Crystal, Symmetry, System, Theory, Remark, Result
α-quartz SiO2, #154, "oxygen–silicon divacancy (V_O–V_Si), charge -1, spin 1/2, about C1 symmetry, nucleus: O with 2 Si at 1.67 Å, part of the defect, 2.77 Å from the atom with the most spin", r2SCAN on HSE06 geometries, -, nuclear quadrupole coupling constant of ¹⁷O -7.94 MHz; atomic spin population (Voronoi partitioning) -0.002 electrons
monoclinic Ga2O3, -, "interstitial oxygen, charge +1, spin 1/2, about C1 symmetry, nucleus: O with 1 O at 1.31 Å and 2 Ga at 2.05 to 2.06 Å, part of the defect, 1.31 Å from the atom with the most spin", r2SCAN on HSE06 geometries, -, nuclear quadrupole coupling constant of ¹⁷O -13.1 MHz; atomic spin population (Voronoi partitioning) 0.396 electrons
bixbyite In2O3, #206, "carbon–vacancy defect pair (C_O–V_O), charge +1, spin 1/2, about C1 symmetry, nucleus: O with 4 In at 2.15 to 2.30 Å, 2.95 Å from the atom with the most spin", r2SCAN on HSE06 geometries, this charge is never the stable one, nuclear quadrupole coupling constant of ¹⁷O 3.01 MHz; atomic spin population (Voronoi partitioning) 0.049 electrons
wurtzite ZnO, #186, "gold atom occupying a zinc lattice site, charge 0, spin 1/2, about Cs symmetry, nucleus: O with 4 Zn at 1.98 Å, 3.23 Å from the atom with the most spin", DD-PBE0 on HSE06 geometries, -, nuclear quadrupole coupling constant of ¹⁷O -0.46 MHz; atomic spin population (Voronoi partitioning) 0.009 electrons
beta-Si3N4, -, "oxygen–oxygen defect pair (O_N–O_i), charge 0, spin 1/2, on the N site with 3 Si at a mean 1.73 Å, about Cs symmetry, nucleus: O with 1 Si at 1.64 Å, part of the defect and with the most spin", r2SCAN on HSE06 geometries, -, nuclear quadrupole coupling constant of ¹⁷O -9.86 MHz; atomic spin population (Voronoi partitioning) 0.614 electrons
zircon-type HfSiO4, -, "nitrogen–hydrogen defect pair (N_O–H_i), charge -1, spin 1/2, about C1 symmetry, nucleus: O with 1 Si at 1.61 Å and 2 Hf at 2.18 Å, 2.18 Å from the atom with the most spin", r2SCAN on HSE06 geometries, "this charge is never the stable one; the sign means little, as η is near 1", nuclear quadrupole coupling constant of ¹⁷O -2.52 MHz
monoclinic HfO2, -, "ruthenium atom occupying a hafnium lattice site, charge -3, spin 1/2, about C1 symmetry, nucleus: O with 3 Hf at 2.04 to 2.15 Å, 3.13 Å from the atom with the most spin", r2SCAN on HSE06 geometries, this charge is never the stable one, nuclear quadrupole coupling constant of ¹⁷O 0.78 MHz; atomic spin population (Voronoi partitioning) 0.022 electrons
α-Al2O3, -, "interstitial aluminum, charge -2, spin 1/2, about C3 symmetry, nucleus: O with 4 Al at 1.83 to 2.00 Å, 2.75 Å from the atom with the most spin, mean of 3 alike", r2SCAN on HSE06 geometries, the state is in doubt, nuclear quadrupole coupling constant of ¹⁷O 3.09 MHz; atomic spin population (Voronoi partitioning) 0.003 electrons